LDA predicts that a slab cut parallel to the (100) plane of NbAsP (about 8 Å thick (on the ordered crystal's own axes), with Sb for the outermost As) has a work function of 4.0 eV.

PBEsol gives a slab cut parallel to the (110) plane of GaBi (about 11 Å thick) a work function of 4.0 eV.

PBEsol gives a bcc V(110) slab (10.6 Å film) a work function of 4.9 eV. Experimentally, V (Im-3m) has a work function of 4.11 eV (mean of literature values).

PBE predicts that a Cu2Al3(0001) slab (P-3m1) (5.1 Å film) has a work function of 4.3 eV.

LDA predicts that a (101) film of CuO (about 8 Å thick, with Se for the outermost O) has a work function of 5.0 eV.

BLYP predicts that a slab cut parallel to the (010) plane of TaMo (about 14 Å thick ({110} on the underlying cubic axes), with Nb for the outermost Ta) has a work function of 4.2 eV.

vdW-DF-C09 gives a Pt3Pd2(100) slab (C2/m) (4.0 Å film) a work function of 5.3 eV.

r²SCAN gives In_Ta in a sheet of TaS2 (25% In) (remark: doubtful: differences from other cells or methods may come from unequal k-meshes, smearings or other settings) a work function of 5.3 eV.

PBE predicts that a sheet of WTaSe4 (remark: doubtful) has a work function of 5.4 eV.

PBEsol predicts that a C54 TiSi2(010) slab (8.2 Å film) has a work function of 4.6 eV. As measured, TiSi2 (Fddd) has a work function of 3.95 eV.

PBEsol predicts that the (11-20) surface of MoP (P-6m2) (9.6 Å film) has a work function of 4.6 eV.

PBE predicts that a CoPdSi2(010) slab (P2_1/m) (4.9 Å film) has a work function of 4.7 eV.

LDA predicts that an ordered PbS0.5Se0.5(010) slab (C2/m) (10.5 Å film) has a work function of 4.6 eV.

PBEsol gives a 2D sheet of ordered HfS0.5SeTe0.5 a work function of 4.9 eV.

BLYP gives a Sc2ZnAl(110) slab (Fm-3m) (4.7 Å film) a work function of 2.5 eV.

PBEsol predicts that an α-Ti(0001) slab (P6_3/mmc) (11.5 Å film) has a work function of 4.6 eV. When it is measured, the work function is 4.45 eV (hcp, (0001) face).